Q: What does transition-state theory on rev-vdW-DF2//r2SCAN+rVV10 give for MoF6 adsorbed on a full inhibitor layer of butanethiol (bound by BuSH → C4H9S* + ½ H2; 5.6 per nm²) on bare TiN(100) slab (1.78 nm² cell, gas at 10 Pa) (remark: not checked against measurements; its electronic state is in doubt; the adsorbed precursor is ionized, so this holds only at about one per cell; the reference layer relaxed to a lower form; with estimated vibrations)?
A: The log10 of the equilibrium fractional coverage by the intact molecule, ignoring reactions (400 °C) is -6.7.

Q: What does r2SCAN-D4/SMD//B3LYP-D4 give for the aqueous reaction Si(NHSiH$_{3}$)(OSiH$_{3}$)(OH)-NHSiH$_{3}$ + H2O (Si-N bond cleavage, silicon oxynitride cluster model) (3 further explicit waters, in pure water, an alternative to the lowest path found, associative path) (remark: this method missed its lab check; ωB97M-V's Si-N barriers are far below those from measured etch rates)?
A: The Gibbs energy barrier at 25 °C (largest rise from the reactants or any minimum reached first) is 73.0 kJ/mol.

Task: estimate the r²SCAN result for P solute atom at an Te lattice site, coherent TB on (111), in CdTe (cadmium telluride) (F$\bar{4}$3m) (a rotation twin, charge -1).
Answer: Bader charge of P (on the site nearest the fault plane) -0.83 e, distance from P to its nearest atom (on the site nearest the fault plane) 2.508 Å, Bader charge of P (far from the fault) -0.83 e and distance from P to its nearest atom (far from the fault) 2.506 Å

Q: What does PBEsol give for rutile-phase TiO$_{2}$ containing 2 Al in place of Ti and 1 vacant O site per 8 formula units (lowest arrangement found, (101) film strained 50% of the way to the lattice of SnO2, space group P1, the ideal rutile cell's axes, single domain at 0 K and fixed strain) (remark: the same calculation in r2SCAN+rVV10 missed its lab check; the cell is polar, so this may be a frozen ferroelectric's response; undoped rutile TiO2 comes out much too soft)?
A: The permittivity between fields of ±1 MV/cm (normal to the film) is 75.5, the polarization induced by 1 MV/cm (normal to the film, in the stiffer sense) is 6.20 μC/cm² and the energy density stored at 1 MV/cm (normal to the film, in the stiffer sense) is 2.99 J/cm³.

Q: What does LC-ωPBE-D3(BJ)/SMD//B3LYP-D4 give for the aqueous oxidation of the Si-H bond of Si(OH)-H on an edge of a ten-atom cage cut from silicon and capped with H, as on a (100) face (a cluster model of silicon) by H2O2 (3 further explicit waters, etchant at 1 mol/L, multistep oxidation) (remark: this method missed its lab check; the change with temperature is unreliable)?
A: The log10 of the Eyring rate per bond in s⁻¹ (80 °C, 1 mol/L of etchant) is -9.5.

Q: What does transition-state theory with Eckart tunneling on r2SCAN-D4//ωB97X-D3(BJ) give for the gas-phase reaction WCl5 + HOSiH2OSiH2OH → W(OSiH2OSiH2OH)Cl4 + HCl (path: proton relay through the neighboring OH; second reactant: a molecular model of a pair of neighbouring silanols; surface modeled: silica) (remark: not checked against measurements; the direct proton transfer may be lower; overstated, as the saddle lies below the reactants; strong spin-orbit coupling is left out)?
A: The log10 of the rate constant in cm³ molecule⁻¹ s⁻¹ (100 °C, high-pressure limit) is -12.1, the log10 of the rate constant in cm³ molecule⁻¹ s⁻¹ (200 °C, high-pressure limit) is -13.1, the log10 of the rate constant in cm³ molecule⁻¹ s⁻¹ (300 °C, high-pressure limit) is -13.7 and the log10 of the rate constant in cm³ molecule⁻¹ s⁻¹ (400 °C, high-pressure limit) is -14.1.

Q: What does r2SCAN+rVV10 give for monoclinic (P21/c) HfO2 with Ce on 6.25% of the cation sites (clamped to the polar phase's (001) plane at +3% biaxial strain, in its own lowest orientation, one quasi-random Hf30Ce2O64 cell) (remark: not checked against measurements)?
A: The mean static permittivity (at fixed strain) is 18.7, the static permittivity normal to the film (at fixed strain, with its long axis in the film's plane and its twofold axis in the film's plane) is 20.6, the mean optical permittivity is 4.69, the lowest principal static permittivity (at fixed strain) is 15.9, the middle principal static permittivity (at fixed strain) is 19.4 and the highest principal static permittivity (at fixed strain) is 20.7.

Task: estimate the r2SCAN+rVV10 result for a gain peak (mostly the antisymmetric stretch of H bonded to two Si) in the infrared difference spectrum (after less before, reacting groups only, field normal to the surface, 20 cm-1 line width) of the step SiH2CH3* → SiH* + CH4(g) (at two bonded surface atoms (Si-SiH2CH3 and Si-H)) on otherwise H-passivated (110) surface of Si (1.3 nm² cell) (remark: the product may have lower forms).
Answer: harmonic wavenumber 1567 cm-1

Q: What does HSE06 give for HfO$_{2}$ (polar orthorhombic Pca2₁) doped with Ni on 6.25% of the cation sublattice and charge-balanced by vacancies on 3.12% of O sites (stress-free, one quasi-random Hf30Ni2O62 cell) (remark: not checked against measurements)?
A: The mean optical permittivity is 4.36.

Task: estimate the LAK with a full core hole on r2SCAN geometries result for an O atom (neighbours Zn at 1.97 Å (which has 4 O), Zn at 2.04 Å (3 O), Zn at 2.07 Å (4 O), In at 2.13 Å (5 O); 2.78 Å from the defect) at an O vacancy (charge 0; the missing O was bonded to 1 Ga and 2 Zn; nearest metals Zn at 1.6 Å, Ga at 1.7 Å, Zn at 1.8 Å, Zn at 2.7 Å and Zn at 3.3 Å) in amorphous InGaZnO$_{4}$ (a-InGaZnO$_{4}$) (1 eV broadening, energy scale calibrated to ZnO's measured peak) (remark: such values missed their lab check; a learned potential made the glass).
Answer: peak energy of the O K-edge absorption (5th of 5 peaks) 545.7 eV

Task: estimate the r2SCAN on r2SCAN+rVV10 geometries result for a surface Zr atom (bonded to 7 O, and to Cl of the adsorbate; 1.4 Å below the adsorbate-free surface's top heavy atom) beside the adsorbed product of the step HfCl3* → HfCl2* + Cl* (earlier: HfCl4 dissociates at its bond to Cl) on pristine ($\bar{1}$11) facet of m-ZrO$_{2}$ (coverage 0.75 per nm²) (remark: the product may have lower forms).
Answer: Bader charge of Zr (ground state) 2.63 e and Bader charge of Zr (with the core hole, counting its charge) 2.67 e

Q: What does r2SCAN-D4//ωB97X-D3(BJ) give for the gas-phase dissociation HMe-amd → Me-amd + H (parent molecule: N,N'-dimethylacetamidine) (remark: not checked against measurements)?
A: The bond dissociation energy at 0 K is 3.80 eV.

Task: estimate the r²SCAN result for interstitial H in amorphous In-Ga-O with an In/Ga atomic ratio of 1/2 (charge +1, as a hydroxyl whose O is bonded to Ga at 1.98 Å, In at 2.16 Å, In at 2.51 Å, with the next O 1.65 Å from H) (remark: a learned potential made the glass; this method's wavenumbers just missed their lab check).
Answer: harmonic O-H stretch wavenumber 2982 cm-1, O-H bond length 1.002 Å and Bader charge of H 0.62 e

Task: estimate the LDA result for ZrO$_{2}$ (polar orthorhombic Pca2₁) doped with Er on 6.25% of the cation sublattice and charge-balanced by vacancies on 1.56% of O sites ((111) film at +2% biaxial strain, one quasi-random Zr30Er2O63 cell) (remark: not checked against measurements).
Answer: mean static permittivity (at fixed strain) 28.4, static permittivity normal to the film (at fixed strain) 27.9, mean optical permittivity 5.40, static permittivity along the long axis a (at fixed strain) 22.5, static permittivity along b (at fixed strain) 29.5 and static permittivity along the polar axis c (at fixed strain) 33.2

Q: What does ωB97M-V//ωB97X-D3(BJ) give for the gas-phase dissociation (CH2SiCl2)2⁺ → C2H4Cl3Si2 (SMILES Cl[Si]1C[Si](Cl)(Cl)C1) + Cl⁺ (parent molecule: 1,1,3,3-tetrachloro-1,3-disilacyclobutane) (remark: not checked against measurements)?
A: The dissociation energy at 0 K is 8.06 eV.

Q: What does TASK on r2SCAN geometries give for cubic SiC (3C, F-43m) doped with 7.6×10²⁰ cm⁻³ Bi (1.56% of the C sites) (periodic array of neutral dopants, at the undoped r2SCAN lattice, no spin-orbit coupling) (remark: the same calculation in HSE06 missed its lab check)?
A: The optical effective mass (undoped host with as many electrons in rigid bands) is 0.322 m_e and the unscreened plasma energy (undoped host with as many electrons in rigid bands) is 1.80 eV.

Q: What does optB88-vdW//rev-vdW-DF2 give for the reaction CH3CH2CH2* → CH3CHCH2* + H* on Si-terminated NiSi2(111) (remark: not checked against measurements)?
A: The reaction energy (each species adsorbed separately) is 0.50 eV.

Task: estimate the transition-state theory on HSE06-D3(BJ)//r2SCAN+rVV10 with a ωB97M-V cluster correction result for the reaction SiH4(g) → SiH3* + H* (dissociative adsorption) at the two atoms of one dimer (bare Ge and bare Ge) on otherwise Cl-terminated Ge(001)-(2×1) (2.56 nm² cell) (remark: r2SCAN+rVV10 missed its lab check on barriers).
Answer: log10 of the rate of crossing the barrier in s⁻¹ (from the gas at 1 Torr, per free site, 300 °C) 1.3, log10 of the rate of crossing the barrier in s⁻¹ (from the gas at 1 Torr, per free site, 400 °C) 1.6 and log10 of the rate of crossing the barrier in s⁻¹ (from the gas at 1 Torr, per free site, 500 °C) 1.9

Q: What does PBE0-D3(BJ)//ωB97X-D3(BJ) give for the gas-phase dissociative electron attachment e⁻ + MoCl4(OiPr) → MoCl4⁻ + OiPr (remark: not checked against measurements)?
A: The thermochemical threshold energy at 0 K is -0.37 eV.

Q: What does r2SCAN on HSE06 geometries give for the point defect Mg$_\text{C}$ in C (carbon) (Fd$\bar{3}$m) (charge 0, spin 1, about C3v symmetry, nucleus: C with 3 C at 1.48 to 1.49 Å and 1 Mg at 1.86 Å, with the most spin, mean of 3 alike) (remark: in a test radical the isotropic part was over 25% off the all-electron value)?
A: The isotropic ¹³C hyperfine coupling a is 37.6 MHz and the axial ¹³C hyperfine coupling b (A∥ = a + 2b) is 25.4 MHz.

Q: What does ωB97M-V//PBE0-D3(BJ) give for the gas-phase reaction YCl3 + NH3 → YCl2(NH2) + HCl (remark: not checked against measurements)?
A: The reaction enthalpy at 298 K is 108.6 kJ/mol, the Gibbs energy of reaction at 298 K and 1 bar is 107 kJ/mol, the Gibbs energy of reaction at 500 K and 1 bar is 104 kJ/mol and the Gibbs energy of reaction at 700 K and 1 bar is 101 kJ/mol.

Task: estimate the r2SCAN+rVV10 result for one CH4 molecule in normal-density amorphous SiO$_{2}$ generated by bond switching (at one cell's bottleneck, in a ring of 8 Si and 8 O atoms, centred 2.13 Å from the nearest atom of the undisturbed glass, closest contact H to O 2.18 Å, at the transition state) (remark: the glass is a bond-switching model).
Answer: harmonic wavenumber of the guest with the glass held still (7th highest mode) 1370 cm-1, harmonic wavenumber of the guest with the glass held still (8th highest mode) 1340 cm-1, harmonic wavenumber of the guest with the glass held still (9th highest mode) 1340 cm-1, harmonic wavenumber of the guest with the glass held still (10th highest mode) 530 cm-1, harmonic wavenumber of the guest with the glass held still (11th highest mode) 460 cm-1 and harmonic wavenumber of the guest with the glass held still (12th highest mode) 440 cm-1

Task: estimate the HSE06 result for O$_\text{P}$–H$_\text{i}$ in GaP (gallium(III) phosphide) (in its lowest form at each charge) (remark: not checked against measurements).
Answer: lowest principal value of the elastic dipole (positive if it expands the crystal) (charge +2, Fermi level at the valence band top) 0.7 eV, middle principal value of the elastic dipole (positive if it expands the crystal) (charge +2, Fermi level at the valence band top) 7.2 eV and highest principal value of the elastic dipole (positive if it expands the crystal) (charge +2, Fermi level at the valence band top) 8.3 eV

Task: estimate the RPBE on rescaled rev-vdW-DF2 geometries result for Zn substituting for one Rh atom at a depth of 4.3 Å in Rh(111) (remark: the same calculation in rev-vdW-DF2 missed its lab check on pure metals).
Answer: substitution energy (Zn taken from solid Zn, Rh returned to solid Rh) -0.28 eV